Computed values

compound	case	functional	remark	¹¹⁵In NMR quadrupolar coupling parameter C_Q [MHz]
amorphous InGaZnO4 of low density (5.24 g/cm³)	In atom (bonded to 5 O; to 6 O without the defect; 3.94 Å from the defect) at an O vacancy holding one H (charge -1; as H on metal; the missing O was bonded to 1 Ga and 2 Zn; nearest metals Zn at 1.6 Å, Ga at 1.7 Å, Zn at 2.1 Å, Zn at 2.8 Å and Zn at 3.7 Å)	LAK on r²SCAN geometries	such values missed their lab check, which had only other elements; a learned potential made the glass; it may ionize in a larger cell; metals trap two of the electrons, and in HSE06 such forms are almost never as stable as charge +1; the sign means little, as η is near 1	317